{"formula": "hexagonal La4MnOSe6", "sg": "P6_3mc, #186", "xc": "r²SCAN and HSE06", "static permittivity": 22.9}
{"formula": "orthorhombic DyWB4", "sg": "Pbam, #55", "xc": "r²SCAN", "static permittivity": 35.6}
{"formula": "triclinic BiNbF10", "sg": "P-1, #2", "xc": "r²SCAN and r²SCAN+rVV10", "static permittivity": 6.7}
{"formula": "triclinic C5H12CuIN2S", "sg": "P-1, #2", "xc": "r²SCAN and r²SCAN+rVV10", "static permittivity": 4.2}